First-principles data

[ωB97M-V//ωB97X-D3(BJ)] gas-phase reaction GaHF₂⁻ → GaF₂ + H⁻ (remark: not checked against measurements): D(0 K) = 3.59 eV
[rev-vdW-DF2//r2SCAN+rVV10] OH-covered a-SiO₂ with 4.1 OH nm⁻², reaction O-H* + O-SiCl3* → (O)2SiCl2* + HCl (later ligand exchange; following O-H* + SiCl4 → O-SiCl3* + HCl; the grafted Si is bonded to one O of the surface), 1.45 nm² surface cell (remark: r2SCAN+rVV10 missed its lab check on barriers; one patch of a glass that a learned potential made): forward reaction barrier, E_a,fwd = 1.08 eV, activation energy of the reverse reaction starting from the adsorbed products = 0.96 eV
[transition-state theory on r2SCAN+rVV10] amorphous HfSiO4, one H2 molecule, at one cell's bottleneck, in a ring of 2 Hf, 4 Si and 6 O atoms, centred 2.23 Å from the nearest atom of the undisturbed glass, closest contact H to O 2.12 Å (remark: not checked against measurements; a learned potential made the glass; uncertain by an order of magnitude or more; a real film may be far more permeable): log10 of that cell's dilute-gas permeability in mol/(m s Pa) at 25 °C = -20.0, log10 of that cell's dilute-gas permeability in mol/(m s Pa) at 200 °C = -17.4, log10 of that cell's dilute-gas permeability in mol/(m s Pa) at 400 °C = -16.1, log10 of that cell's dilute-gas permeability in mol/(m s Pa) at 900 °C = -14.7
[r2SCAN on r2SCAN+rVV10 geometries] pristine monoclinic HfO₂(1̄11), surface Hf atom (bonded to 5 O, and to Cl of the adsorbate; 0.9 Å below the adsorbate-free surface's top heavy atom; one of 2 alike) beside the adsorbed product of the step HfCl3* → HfCl2* + Cl* (earlier: HfCl4 dissociates at its bond to Cl), surface coverage 0.76 nm⁻² (remark: the product may have lower forms): initial-state Bader charge of Hf (no core hole) = 2.60 e, Bader charge of Hf with the core hole (hole charge included) = 2.71 e, CLS_max − CLS_min for Hf 4f7/2 over like atoms (initial state) = 0.14 eV
[PW6B95-D3(BJ)//ωB97X-D3(BJ)] gas-phase silyl group transfer between RhCl(CO)₂ and Si₂Cl₆ producing Rh(SiCl₃)(CO)₂ and SiCl₄ (remark: not checked against measurements): enthalpy of reaction at 298 K = -81.3 kJ/mol
[binary-encounter-Bethe (BEB) theory on Hartree-Fock orbitals with an ωB97M-V threshold] gaseous TiMeCl3, name: trichloro(methyl)titanium (remark: not checked against measurements; Hartree-Fock's electronic state may differ from DFT's): total electron impact ionisation cross-section at 12 eV = 0.233 Å², total electron impact ionisation cross-section at 15 eV = 1.56 Å², total electron impact ionisation cross-section at 20 eV = 5.33 Å², total electron impact ionisation cross-section at 30 eV = 10.3 Å², total electron impact ionisation cross-section at 50 eV = 14.3 Å², total electron impact ionisation cross-section at 70 eV = 15.1 Å²
[r2SCAN] moly disilicide (MoSi₂) (No. 139), free-standing (110) slab, 1.81 nm thick,, 8 atomic planes, ordered array of 5.6 N adatoms per nm² on the upper surface, at 300 K, current flow in the [11̄1̄] direction, resolved by projecting onto atom-centered spheres: fraction of the ballistic conductance carried by the adsorbed N atoms = 3.5 %, relative contribution of atomic layer 1 from the top (molybdenum and silicon) to the ballistic conductance = 19.0 %, relative contribution of atomic layer 2 from the top (molybdenum and silicon) to the ballistic conductance = 5.7 %, relative contribution of atomic layer 3 from the top (molybdenum and silicon) to the ballistic conductance = 4.7 %, relative contribution of atomic layer 4 from the top (molybdenum and silicon) to the ballistic conductance = 5.1 %, relative contribution of atomic layer 5 from the top (molybdenum and silicon) to the ballistic conductance = 5.8 %
[ωB97M-V with measured sublimation enthalpies] reaction Rh(CH2CHCHCH2)Cp(g) + 19/2 O2(g) → Rh(s) + 9 CO2(g) + 9/2 H2(g) + H2O(g) (remark: this method missed its lab check): reaction enthalpy ΔH at T = 298 K = -41.19 eV
[harmonic transition-state theory on r2SCAN+rVV10//rev-vdW-DF2] Mo(acac)3* → Mo(CH₃C(O)CC(CH₃)O)(acac)2* + H* on Mo(110), acac: acetylacetonate (remark: the same calculation in rev-vdW-DF2 missed its lab check on barriers): log10(k_f/s⁻¹) at 200 °C = 5.3, log10(k_f/s⁻¹) at 300 °C = 6.8, log10(k_f/s⁻¹) at 400 °C = 7.9, log10 of the reverse rate coefficient in s⁻¹ per surface site at 300 °C, for unit coverages of the reacting species = 3.9, log₁₀ of the surface reaction probability per collision from the gas phase at 300 °C = 0.0
[r2SCAN + Boltzmann transport with a constant relaxation time] Pd₃Be (No. 63), r²SCAN geometry, a < c < b setting (remark: this method missed its lab check on Hall coefficients for a constant mean free path): ordinary Hall coefficient R_0 at 295 K in a weak field parallel to a (negative for electron-like carriers) = -1.84 ×10⁻¹⁰ m³/C, ordinary low-field Hall coefficient R_H for B ∥ b at 295 K (negative for electrons) = -2.33 ×10⁻¹⁰ m³/C, ordinary Hall coefficient R_0 in the low-field limit (T = 295 K, H ∥ c, negative for electrons) = -1.59 ×10⁻¹⁰ m³/C, directional mean of the ordinary Hall coefficient for ω_cτ ≪ 1 at 295 K (R_H < 0 for electrons) = -1.92 ×10⁻¹⁰ m³/C
[r2SCAN+rVV10] tetragonal (P42/nmc) Hf0.5Zr0.5O2 with Ga on 6.25% of the cation sites and Ta on 6.25% of the cation sites, stress-free, one quasi-random Hf14Zr14Ga2Ta2O64 cell (remark: this method missed its lab check; the tetragonal cell is distorted, and is tetragonal only on average; the cell is held, and may deform if free; functionals disagree widely): mean static relative permittivity at constant strain = 43.4, lowest principal low-frequency permittivity at constant strain, electronic plus ionic = 17.4, second-largest principal static permittivity at constant strain = 53.1, maximum principal static dielectric constant, strain-clamped = 59.6
[r2SCAN] polar orthorhombic (Pca21) HfO₂ with Sr on 3.12% of the cation sites and compensating vacancies on 1.56% of the O sites, uniform cation-plane-crossing switching path through Pbcm (oxygen crosses), (111) film, ε_biax = 0%, one quasirandom Hf₃₁SrO₆₃ cell (remark: not checked against measurements): polarisation switching barrier = 173.0 meV per formula unit, total energy change on polarization reversal with the dopant configuration frozen = -0.1 meV per formula unit, half the switched polarization along c = 67.1 μC cm⁻²
[PBEsol at r2SCAN's lattice] beta-Ga2O3 (C2/m), interstitial H next to interstitial O, charge -1, C1 but nearly Cs symmetry: hydrogen–oxygen bond distance in the defect center = 1.015 Å, d(H···O) from the defect H to the closest acceptor it faces = 1.322 Å
[RPBE//PBE0-D3(BJ)] gas-phase reaction CH3C(CH2)NCH2 → CH2CCH2 + CH2NH (remark: not checked against measurements): reaction enthalpy at 298 K = 113.0 kJ/mol
[HSE06-D3(BJ)//r2SCAN+rVV10] fluorine-terminated silicon (110) with one Si-F bond per top-layer atom, etch step (*Si)SiF3 → *SiF + SiF2(g) (SiF2 leaving; once the site has reacted with 2 F2), 1.25 nm² surface cell (remark: its k-points omit Γ, so the gap may be too wide; may include the relief of strain in an etched pit): computed post-step slab gap (thin slab, incl. surface states, free of gaseous products) = 2.45 eV, E_HOMO − E_vac of the slab (after the step, any gaseous product desorbed) = -7.43 eV, bottom of the slab's unoccupied states relative to vacuum at the end of the step, with any evolved gas removed = -4.97 eV
[PBEsol on rescaled r2SCAN geometries] ruthenium monosilicide (RuSi) (No. 221), freestanding nanowire (growth direction [111], diameter 0.43 nm), wire stoichiometry Ru₃Si₃, 6 atoms in the 1D unit cell, temperature 300 K, axial current flow (remark: not checked against measurements): ballistic quantum conductance at ΔE_F = -0.2 eV = 1.56 G₀, ballistic quantum conductance at ΔE_F = -0.1 eV = 1.62 G₀, ballistic quantum conductance at ΔE_F = +0.1 eV = 2.92 G₀, ballistic quantum conductance at ΔE_F = +0.2 eV = 2.61 G₀
[rev-vdW-DF2] adsorbed cyclic CH(CH₂CH₃)CH₂CH₂CH₂CH₂ on the NiAl(110) surface exposing both Al and Ni (remark: this method missed its lab check on binding energies): free energy of adsorption with harmonic vibrational contributions at 200 °C and 10 Pa = 0.67 eV, free energy of adsorption with harmonic vibrational contributions at 300 °C and 10 Pa = 0.92 eV, free energy of adsorption with harmonic vibrational contributions at 400 °C and 10 Pa = 1.16 eV
[PBEsol] gold (Au) (No. 225), substitutional Si atom (remark: this method missed its lab check): elastic dipole P, with P_ij = P δ_ij (positive for expansion of the host) = -1.7 eV
[PBE0-D3(BJ)] gas-phase reaction Si(NMe2)(OMe)3 → Si(OMe)3 + NMe2 (remark: not checked against measurements): bond dissociation enthalpy, ΔH_298 = 405.9 kJ/mol, entropy of reaction at 298 K and 1 bar = 194 J/(mol K)
[r2SCAN on HSE06 geometries] monoclinic zirconium(IV) oxide (No. 14), substitutional F impurity at the O site, charge 0, spin 1/2, on the O site with 3 Zr at a mean 2.09 Å, about C1 symmetry, nucleus: Zr with 7 O at 2.08 to 2.27 Å, 3.25 Å from the atom with the most spin (remark: not checked against measurements): quadrupole interaction constant eQV_zz/h for zirconium-91 = -15.2 MHz
[r2SCAN] In₂O₃ with an amorphous structure, O atom (bonded to 3 In; 2.87 Å from the defect) at an O vacancy (charge 0; the missing O was bonded to 3 In; nearest metals In at 1.5 Å, In at 2.0 Å, In at 2.3 Å, In at 3.4 Å and In at 3.6 Å) (remark: such values missed their lab check; a learned potential made the glass; it may ionize in a larger cell): ¹⁷O QCC (C_Q) = 5.36 MHz, EFG tensor asymmetry = 0.18
[r2SCAN+rVV10] polar orthorhombic (Pca21) ZrO₂ with Cr on 12.5% of the cation sites and compensating vacancies on 3.12% of the O sites, zero pressure, single Zr₂₈Cr₄O₆₂ SQS realization, uniform (no nucleation or domain walls) switching through the tetragonal phase (remark: the tetragonal structure is distorted): transition-state cell volume normalized per cation site = 33.54 Å3, computed energy gap (at the transition state) = 2.2 eV
[B2GP-PLYP-D3(BJ)//ωB97X-D3(BJ)] electron-impact ion-pair formation from gas-phase RuO₂H giving RuO₂⁺ and H⁻ (remark: not checked against measurements): thermodynamic threshold (T = 0 K) = 12.22 eV
[rev-vdW-DF2] Si substituting for one Al atom in the top layer of Al/Rh-terminated RhAl(110) (remark: this method missed its lab check on pure metals): formation energy of substitutional Si on the Al site (referenced to the elemental solids) = 0.29 eV, ΔE_seg (this site minus the equivalent site at 4.3 Å depth) = -0.45 eV